SrCaCu2F8 [I-4], gallium replacing copper (site 2 of 2), 1 in every 8 substituted by r2SCAN => average of the 4 shortest interatomic distances from the doping site 1.795 Å, relative change in mean atomic volume -0.933 %
Ti3RhPt2 [P4/mmm] by vdW-DF3-opt1 => density of states within about 0.4 eV of the Fermi energy 1.057 states/eV per atom